Calculated properties

At the r²SCAN+rVV10 level, HfTiCCl2 (P-3m1) shows a mean atomic volume of 16.6 Å³ per atom. At the r²SCAN+rVV10 level, tetragonal ordered Ba0.2Sr0.8O (I4/mmm) shows an E_form of -2.97 eV/atom.